{"formula": "Ge(100)-(2×1) with OH- and H-capped dimer ends, the OH ends all on one side of the row", "case": "recoil ejection of H from the surface, kick along the outward normal to the H atom, which has 1 H-O bond to the surface and is outermost, 1.28 nm² cell at 0 K", "xc": "r²SCAN", "r(H–O) of the bond to the substrate prior to the kick [Å]": 0.97, "Bader charge on the kicked H atom before the kick [e]": 0.61, "pre-recoil average Bader net charge of the oxygen atoms bonded to it [e]": -1.19}
{"formula": "beta-Si3N4", "sg": "P63/m", "case": "Hf on Si's site next to interstitial O, net spin 0 μB at charge 0 and 1 μB at charge -1", "xc": "DD-r²SCAN", "remark": "a lower electronic state was found; one charge is never the lowest (negative U); the carrier changes its orbital on the way; one vibration describes it poorly; from an extrapolated curve; such barriers missed their lab check, and real ones can be far lower", "classical electron capture barrier at charge 0 from the configuration coordinate diagram [eV]": 0.04}
{"formula": "amorphous In-Ga-Zn oxide (In:Ga:Zn = 2:1:3)", "case": "O atom (bonded to 4 Zn; 3.03 Å from the defect) at an O vacancy (charge 0; the missing O was bonded to 2 In and 2 Zn; nearest metals Zn at 1.4 Å, In at 1.8 Å, Zn at 1.9 Å, In at 2.5 Å and In at 3.5 Å)", "xc": "r²SCAN", "remark": "such values missed their lab check; a learned potential made the glass; the sign means little, as η is near 1", "¹⁷O quadrupole coupling C_Q (eQV_zz/h) [MHz]": 1.08, "EFG asymmetry parameter η": 0.99}
{"formula": "gas-phase reaction of (η5-C5H5)Ni(NO) with HI to form NiI(NO) and C5H6", "xc": "ωB97X-D3(BJ)", "newly formed H–C bond distance in product 2 [Å]": 1.11, "Mayer bond order (MBO) of the newly formed H–C bond in the second product": 0.92}
{"formula": "breaking of the Si-O bond in a cluster model of SiO₂, Si(OSiH₃)F₂-OSiH₃, on reaction with H₃PO₄ in the aqueous phase", "case": "6 further explicit waters, etchant at 1 mol/L, an alternative to the lowest path found, associative path", "xc": "r²SCAN-D4/SMD//B3LYP-D4", "remark": "this method missed its lab check", "ΔG‡ at 25 °C (maximum rise in G from the reactants or any prior minimum) [kJ mol⁻¹]": 64.7}
{"formula": "glassy Hf₂Si₂O₅N₂", "case": "reaction Hf-O + H2 → Hf-H + H-O of one molecule with one Hf-O bond, at one 2.11 Å bond picked as typical, with the attacked Hf bonded to 4 O and 2 N, and the leaving O to 1 Si and 2 Hf at angles of 97° and 100° to the bond", "xc": "PBE0-D3(BJ) on r²SCAN+rVV10 geometries", "remark": "barely checked against measurements; a learned potential made the glass; other bonds change too; probably about 0.2 eV too low, to judge by coupled cluster on molecules; the search is unsure in glasses with a metal; includes the molecule's move from another atom, where it may react more easily", "reaction barrier measured from the molecule's most stable state beside the bond [eV]": 2.29}
{"formula": "a Ge dangling bond (backed by two O and one Ge) near the interface of GeO2 on Ge(001) (model 2)", "case": "1.1 Å into the amorphous GeO2 from interface 1, total charge 0, reaction: Ge• + HCl → Ge-Cl + H", "xc": "RPBE", "remark": "one path at one site in one model; the released atom ends up bonded, not free; may include a change elsewhere in the stack; not checked against measurements", "apparent activation energy relative to the separated neutral dangling bond and gas-phase HCl [eV]": 1.35}
{"formula": "S impurity at the hcp Ru (202̄1)[12̄10] symmetric tilt GB", "case": "1.39 solute atoms per nm²", "xc": "r²SCAN", "remark": "this method missed its lab check", "segregation energy at the most favorable segregation site, referenced to the lowest-energy bulk Ru site (negative means segregation is favorable) [eV]": -1.59}